First-principles data

[r2SCAN+rVV10] hexagonal Fe2(SeO3)3 (space group #176): spin magnetic moment of Fe = 3.83 μ_B
[DFT-r2SCAN] magnetite (Fe3O4) (space group Fd-3m): spin magnetic moment of Fe = 3.62 μ_B [expt.: ordered moment = 4 μB (powder, for Fe, 298 K, A (tetrahedral) site, room temperature uncertain)]